DFT (r2SCAN) run on tantalum diantimonide (001) surface (C2/m), outermost layer Sb, subsurface Ta finished: E_surf = 1.31 J/m^2
DFT (r2SCAN) run on Sc7C5 (001) surface (C2/m), outermost layer a half layer of C, subsurface Sc finished: E_surf = 1.51 J/m^2
DFT (r2SCAN) run on HoAuPb (110) surface (F-43m), outermost layer HoAuPb, subsurface HoAuPb finished: E_surf = 1.18 J/m^2
DFT (r2SCAN) run on scandium arsenate (001) surface (Cmcm), outermost layer a half layer of Sc, subsurface O finished: E_surf = 1.04 J/m^2
r²SCAN+rVV10 run on indium bismuthide (101) surface (P4/nmm), outermost layer In, subsurface Bi finished: E_surf = 0.50 J/m^2
DFT (r2SCAN) run on Ba2BiScO6 (110) surface (Fm-3m), outermost layer a half layer of O, subsurface Ba2BiScO2 finished: E_surf = 1.30 J/m^2
r²SCAN+U run on Fe10O11 (P-1), (010) surface, ending in half a plane of O over Fe and O finished: E_surf = 1.05 J/m^2
r²SCAN+U run on BaV2(P2O7)2 (01-1) surface (P-1), outermost layer O (out of VO), subsurface V (out of VO) and O finished: E_surf = 0.76 J/m^2
DFT (r2SCAN) run on BaLaPt2Zn2 (P-3m1), (10-10) surface, ending in Zn (out of PtZn) over Pt (out of PtZn) and BaLa finished: E_surf = 0.96 J/m^2
DFT (r2SCAN) run on Ba3Zn4Si2 (001) surface (C2/m), outermost layer Zn, subsurface Ba finished: E_surf = 0.57 J/m^2
DFT (r2SCAN) run on Y5Pt2Sb (001) surface (I4/mcm), outermost layer a half layer of Sb, subsurface 2 Y finished: E_surf = 0.84 J/m^2
DFT (r2SCAN) run on PuRuB2 (001) surface (Pnma), outermost layer Ru, subsurface Pu finished: E_surf = 2.39 J/m^2
DFT (r2SCAN) run on ordered W0.75Mo0.25 (011) surface (P2/m), outermost layer a half layer of Mo, subsurface W finished: E_surf = 3.62 J/m^2
r²SCAN+U run on Rb2NaCoF6 (011) surface (Immm), outermost layer a half layer of Na, subsurface Rb finished: E_surf = 0.50 J/m^2
DFT (r2SCAN) run on HgMo6S8 (R-3), (11-20) surface, ending in S over MoS finished: E_surf = 0.56 J/m^2
DFT (r2SCAN) run on TmAu3 (Pmmn), (010) surface, ending in half a plane of Au over TmAu finished: E_surf = 1.14 J/m^2
DFT (r2SCAN) run on LaRu3B2 (P6/mmm), (10-10) surface, ending in half a plane of LaRu over B finished: E_surf = 2.13 J/m^2
DFT (r2SCAN) run on BaLa2PdO5 (101) surface (P4/mbm), outermost layer La, subsurface 2 O finished: E_surf = 1.14 J/m^2
DFT (r2SCAN) run on CaRh2Ge2 (001) surface (I4/mmm), outermost layer a half layer of Ca, subsurface Ge finished: E_surf = 1.06 J/m^2
DFT (r2SCAN) run on TaV2O6 (100) surface (P42/mnm), outermost layer 3 O, subsurface TaV2 finished: E_surf = 1.19 J/m^2
DFT (r2SCAN) run on melilite-type barium magnesium disilicate (100) surface, outermost layer O, subsurface Ba finished: E_surf = 1.20 J/m^2
r²SCAN+U run on Sr2CoWO6 (P-1), (001) surface, ending in half a plane of Co over O finished: E_surf = 1.19 J/m^2
DFT (r2SCAN) run on ZrTaC2 (10-14) surface (R-3m), outermost layer ZrTaC2, subsurface ZrTaC2 finished: E_surf = 1.67 J/m^2
DFT (r2SCAN) run on aluminum iodate (11-20) surface (P63), outermost layer O, subsurface IO, a half layer of O, O, 2 I, a half layer of O, O, O and O finished: E_surf = 0.57 J/m^2